Calculated properties

* Na2MgPO4F in #60: DFT (r2SCAN) electron mass (along a) 0.49 m_e, electron mass (along b) 0.52 m_e, electron mass (along c) 0.55 m_e
* NpMg2Li3S6 in #12: DFT (r2SCAN) electron mass (at 2° from a) 3.5 m_e, electron mass (along b) 8.2 m_e, electron mass (at 2° from the normal to the ab plane) 18 m_e
* BiSr4NTe in #63: r2SCAN+rVV10 electron mass (along c) 0.24 m_e, electron mass (along a) 0.25 m_e, electron mass (along b) 0.88 m_e
* HfScAgS4 in #74: DFT (r2SCAN) electron mass (along a) 0.34 m_e, electron mass (along b) 0.36 m_e, electron mass (along c) 0.74 m_e
* HgRb2F5 in #15: DFT (r2SCAN) electron mass (along a) 25 m_e
* ScY3Li4S8 in #166: DFT (r2SCAN) electron mass (in the ab plane) 0.58 m_e, electron mass (along c) 0.89 m_e
* NbI3 in #12: r2SCAN+rVV10 electron mass (along b) 7.1 m_e, electron mass (along c) 8.0 m_e, electron mass (along a) 16 m_e
* SrCr2P4O14 in #2: r2SCAN+U electron mass (along [1−1−1]) 0.80 m_e, electron mass (at 6° from [01−1]) 3.6 m_e, electron mass (at 22° from the normal to the bc plane) 13 m_e